DFT results

crystal	space group	case	theory	remark	surface energy γ [J m⁻²]
Ca6NiAs2(10-10) surface	No. 189	20.4-Å-thick slab	HISS	doubtful: it includes the strain energy of another functional's geometry	0.40
BaRh2Zn(11-20) surface	No. 166	4.4-Å-thick slab	HSEsol	doubtful: it includes the strain energy of another functional's geometry	1.16
SrZnSb2(100) surface	No. 139	6.5-Å-thick slab	r²SCAN	-	0.66
Li2TiN2(11-20) surface	No. 164	7.6-Å-thick slab	rev-vdW-DF2	doubtful: it includes the strain energy of another functional's geometry	1.94
InGaPSb(100) surface	No. 25	10.5-Å-thick slab	r2SCAN+rVV10	-	0.55
VW3N4(100) surface	No. 44	7.1-Å-thick slab	SevenNet-l3i5 (machine-learned potential)	-	1.94
Gd2B3C2(010) surface	No. 65	13.6-Å-thick slab	HSE	doubtful: it includes the strain energy of another functional's geometry	3.22
In4P2AsSb(11-20) surface	No. 156	8.6-Å-thick slab	HISS	doubtful: it includes the strain energy of another functional's geometry	0.48
V3PO7(11-20) surface	No. 160	12.0-Å-thick slab	HSE	-	1.53
ZrNiGe(001) surface	No. 62	3.6-Å-thick slab	LDA	doubtful: it includes the strain energy of another functional's geometry	2.32
HfPdNi(110) surface	No. 107	9.3-Å-thick slab	HSE	doubtful: it includes the strain energy of another functional's geometry	1.66
Cu2ZrS3(110) surface	No. 12	10.9-Å-thick slab	SevenNet-l3i5 (machine-learned potential)	-	0.46
NaLuSe2	R-3m	(11-20) surface, 8.0 Å film	LDA	doubtful: it includes the strain energy of another functional's geometry	0.80
Nb3AsP2(010) surface	No. 43	7.1-Å-thick slab	HSE	doubtful: it includes the strain energy of another functional's geometry	2.16
YRuO4	P21/c	(001) surface, 7.2 Å film	SevenNet-l3i5 (machine-learned potential)	-	0.96
ScZrCu4Ga2	P-6m2	(11-20) surface, 6.2 Å film	HSE	doubtful: it includes the strain energy of another functional's geometry	1.72
GaAlAsSb(010) surface	No. 25	18.8-Å-thick slab	GGA-PBEsol	-	0.64
Mg7Sn(100) surface	No. 139	8.9-Å-thick slab	MACE-MPA-0 (machine-learned potential)	-	0.63
Hf2Te3(10-10) surface	No. 148	7.9-Å-thick slab	HSE	doubtful: it includes the strain energy of another functional's geometry	0.58
MgTaIrZn(110) surface	No. 216	8.9-Å-thick slab	GGA-PBEsol	-	1.91
In2Al2AsSb3(010) surface	No. 1	6.6-Å-thick slab	optPBE-vdW	doubtful: it includes the strain energy of another functional's geometry	0.56
Pt2Au2Cu3(100) surface	No. 2	8.1-Å-thick slab	MACE-MPA-0 (machine-learned potential)	-	1.31
Rb2AuCuTe2(100) surface	No. 12	8.0-Å-thick slab	r²SCAN	-	0.08
Au3InAl(010) surface	No. 11	8.5-Å-thick slab	r²SCAN	-	0.81